First-principles data

formula & case & method & remark & O 1s binding energy shift in the initial-state approximation, relative to the O mean in the pristine film [eV] & change in the atom's initial-state O 1s binding energy on introducing the defect [eV] \\
\hline
a-InGaZnO4 cooled at a rate of 270 × 10¹² K/s & O atom (bonded to 1 In, 1 Ga and 2 Zn; 3.98 Å from the defect) at interstitial H (charge +1; as a hydroxyl; nearest metals Zn at 2.4 Å, Zn at 2.6 Å, In at 2.7 Å, Ga at 3.0 Å and In at 3.0 Å) & r2SCAN meta-GGA & not checked against measurements; a learned potential made the glass; includes a lasting rearrangement of the glass; without the cell's charged background, about 0.2 eV higher per unit of positive charge; with the core hole its sign may differ & 0.38 & -0.04 \\